DFT results

[r2SCAN] SrLaY2Co (P4/mmm): unit-cell parameter a = 5.548 Å, c-axis lattice parameter = 5.350 Å
[r2SCAN] rock-salt YN (Fm-3m): unit-cell parameter a = 4.896 Å, calculated density = 5.825 g/cm³, average nearest-neighbor distance = 2.448 Å, Y–neighbour distance averaged over the 6 closest atoms = 2.448 Å [expt.: a = 4.877 Å (NaCl type, 296 K), density = 5.89 g/cm³ (X-ray density)]
[HSE06] ordered KNaSe0.5Te0.5 (P4mm), Rb_Na center, on 1 of 8 sublattice sites: unit-cell parameter a = 4.977 Å, c-axis lattice parameter = 8.144 Å, average distance from the dopant site to its 4 nearest neighbors = 3.269 Å, change in cell volume per atom = 4.669 %
[r2SCAN+D3(BJ)] ZrS2 (P63mc), Y_Zr center, on 1 of 8 sublattice sites: unit-cell parameter a = 3.711 Å, c-axis lattice parameter = 11.66 Å, average distance from the dopant site to its 6 nearest neighbors = 2.678 Å, change in cell volume per atom = 0.614 %
[r2SCAN] Mg2VNi9 (P4/mmm), Ta_V center, on 1 of 4 sublattice sites: unit-cell parameter a = 3.583 Å, c-axis lattice parameter = 10.75 Å, average distance from the dopant site to its 12 nearest neighbors = 2.533 Å, change in cell volume per atom = 0.913 %
[r2SCAN] Ti5P3 (P63/mcm): unit-cell parameter a = 7.264 Å, c-axis lattice parameter = 5.050 Å [expt.: a = 7.223, c = 5.094 Å (Mn5Si3 type, single crystal)]
[r2SCAN] D019 Fe3Ga, Pt_Fe center, 5.56% Pt-doped: unit-cell parameter a = 5.189 Å, c-axis lattice parameter = 4.254 Å, average distance from the dopant site to its 12 nearest neighbors = 2.635 Å, change in cell volume per atom = 2.098 %
[r2SCAN] ordered Hg0.4Zn0.6Se0.8Te0.2 (Cm): unit-cell parameter a = 7.289 Å, unit-cell parameter b = 4.215 Å, c-axis lattice parameter = 17.48 Å, calculated density = 6.501 g/cm³, average nearest-neighbor distance = 2.539 Å, Se–neighbour distance averaged over the 4 closest atoms = 2.581 Å
[PBEsol] InTiF5 (Imm2): unit-cell parameter a = 7.616 Å, unit-cell parameter b = 8.923 Å, c-axis lattice parameter = 3.906 Å, calculated density = 3.224 g/cm³, average nearest-neighbor distance = 1.967 Å, minimum distance between any two atoms = 1.830 Å
[r2SCAN] Ti2PtPdGa2 (P-6m2), Hg substituting for Ga (next to 3 Pd, 2 Pt and 6 Ti), 6.25% Hg: unit-cell parameter a = 4.411 Å, c-axis lattice parameter = 5.426 Å, average distance from the dopant site to its 11 nearest neighbors = 2.817 Å, change in cell volume per atom = 0.523 %
[r2SCAN] VPd3 (Pm-3m), Ni substituting for Pd, 1 in 24 (remark: doubtful): unit-cell parameter a = 3.865 Å, average distance from the dopant site to its 12 nearest neighbors = 2.693 Å, change in cell volume per atom = -0.898 %
[r2SCAN] Y3Sc4N7 (I4mm), O_N center (site 7 of 7), 7.14% O-doped: unit-cell parameter a = 3.311 Å, c-axis lattice parameter = 32.78 Å, average distance from the dopant site to its 6 nearest neighbors = 2.385 Å, change in cell volume per atom = -0.522 %